Computed values

Formula	Space group	Case	Functional	Remark	Result
Pt5Sn	P-1	-	SCAN+rVV10	-	density of electronic states g(E) within roughly 0.4 eV on either side of the Fermi level 0.745 states/eV per atom
Pb3CdS2Se2	R3m	[11-20], [1-100] shear strain component = +2.4%	HSE	without LO-TO splitting	highest-frequency Γ mode without LO–TO splitting 236 1/cm
MnFe7N2	I4/mmm	-	MS-B86bl	-	cell volume per atom 11.0 Å³ per atom
Hf5Sc3In	Fmm2	-	r2SCAN+SOC	-	density of electronic states g(E) within roughly 0.4 eV on either side of the Fermi level 1.173 states/eV per atom
ordered Ge0.125Si0.875	I-42m	-	DFT-LDA	-	cell volume per atom 20.0 Å³ per atom
NbRhPtCu	I-4m2	-	GGA-PBEsol	-	heat of formation -0.51 eV atom⁻¹
ZrInSn	Cmcm	-	SevenNet-0 (machine-learned potential)	-	cell volume per atom 23.1 Å³ per atom
TiTaCr4	F-43m	-	GGA-PBEsol	-	density of electronic states g(E) within roughly 0.2 eV on either side of the Fermi level 0.633 states/eV per atom; Voigt–Reuss–Hill shear modulus 90.38 GPa; Young's modulus (Voigt–Reuss–Hill average) 240.8 GPa; elastic stiffness c11 347.9 GPa; elastic stiffness c12 184.3 GPa; elastic stiffness c44 96.56 GPa
Ta2NbPd	P4/mmm	-	HSE	-	heat of formation -0.15 eV atom⁻¹
ordered Al0.5Ga0.5	R-3m	-	HSE	-	calculated band-gap energy 0.00 eV
AgSnSb	F-43m	-	PBEsol+D3(BJ)	-	heat of formation 0.03 eV atom⁻¹
Cs2NaRhF6	Fm-3m	biaxial ε∥ = +3%, (001) plane	r²SCAN	without LO-TO splitting	highest-frequency Γ mode without LO–TO splitting 509 1/cm